With r2SCAN+rVV10 with HSE06 band edges, we obtain for SnS on Bi2Se3 (remark: unreliable, as it has next to no gap; this method failed a lab check: barrier for holes) a ΔE$_{v}$ (bottom layer relative to the top layer) of -0.986 eV.

With r2SCAN+rVV10 with HSE06 band edges, we obtain for a vertical PtTe$_{2}$/GeS heterostructure of monolayers (remark: this method failed a lab check: barrier for holes) a ΔE$_{v}$ (bottom layer relative to the top layer) of -0.933 eV.

With r2SCAN+rVV10 with HSE06 band edges, we obtain for CdCl2 on CdPSe3 (remark: this method failed a lab check: barrier for holes) a ΔE$_{v}$ (bottom layer relative to the top layer) of 2.76 eV.

With r2SCAN+rVV10 with HSE06 band edges, we obtain for a vertical LaOBr/phosphorene heterostructure of monolayers (remark: this method failed a lab check: barrier for holes) a ΔE$_{v}$ (bottom layer relative to the top layer) of 2.54 eV.

Calculations on a vertical Mo$_{0.25}$W$_{0.75}$S$_{2}$/MoSTe heterostructure of monolayers with r2SCAN+rVV10 with HSE06 band edges (remark: this method failed a lab check: barrier for holes) yield a ΔE$_{v}$ (bottom layer relative to the top layer) of 1.16 eV.

Calculations on a vertical CaI$_{2}$/PtTe$_{2}$ heterostructure of monolayers with r2SCAN+rVV10 with HSE06 band edges (remark: this method failed a lab check: barrier for holes) yield a ΔE$_{v}$ (bottom layer relative to the top layer) of 2.56 eV.

Calculations on ScOBr on PbBi2Te4 with r2SCAN+rVV10 with HSE06 band edges (remark: this method failed a lab check: barrier for holes) yield a ΔE$_{v}$ (bottom layer relative to the top layer) of 2.56 eV.

With r2SCAN+rVV10 with HSE06 band edges, we obtain for a vertical BiBrTe/PtTeSe heterostructure of monolayers (remark: this method failed a lab check: barrier for holes) a ΔE$_{v}$ (bottom layer relative to the top layer) of 0.346 eV.

With r2SCAN+rVV10 with HSE06 band edges, we obtain for a vertical YOBr/WS$_{2}$ heterostructure of monolayers (remark: this method failed a lab check: barrier for holes) a ΔE$_{v}$ (bottom layer relative to the top layer) of 2.19 eV.

With r2SCAN+rVV10 with HSE06 band edges, we obtain for a vertical GaS/SbI$_{3}$ heterostructure of monolayers (remark: this method failed a lab check: barrier for holes) a ΔE$_{v}$ (bottom layer relative to the top layer) of 0.371 eV.

With r2SCAN+rVV10 with HSE06 band edges, we obtain for Mo0.5W0.5Se2 on PtSTe (remark: this method failed a lab check: barrier for holes) a ΔE$_{v}$ (bottom layer relative to the top layer) of 0.406 eV.

Calculations on a vertical InOBr/WS$_{2}$ heterostructure of monolayers with r2SCAN+rVV10 with HSE06 band edges (remark: this method failed a lab check: barrier for holes) yield a ΔE$_{v}$ (bottom layer relative to the top layer) of 2.07 eV.

Calculations on a vertical HfNBr/PbI$_{2}$ heterostructure of monolayers with r2SCAN+rVV10 with HSE06 band edges (remark: this method failed a lab check: barrier for holes) yield a ΔE$_{v}$ (bottom layer relative to the top layer) of 0.201 eV.

With r2SCAN+rVV10 with HSE06 band edges, we obtain for a vertical Mo$_{0.75}$W$_{0.25}$Se$_{2}$/GaTe heterostructure of monolayers (remark: this method failed a lab check: barrier for holes) a ΔE$_{v}$ (bottom layer relative to the top layer) of -0.130 eV.

With r2SCAN+rVV10 with HSE06 band edges, we obtain for a vertical PtSSe/WTeSe heterostructure of monolayers (remark: this method failed a lab check: barrier for holes) a ΔE$_{v}$ (bottom layer relative to the top layer) of 0.611 eV.

With r2SCAN+rVV10 with HSE06 band edges, we obtain for a vertical TeO$_{2}$/HfSe$_{3}$ heterostructure of monolayers (remark: this method failed a lab check: barrier for holes) a ΔE$_{v}$ (bottom layer relative to the top layer) of 0.908 eV.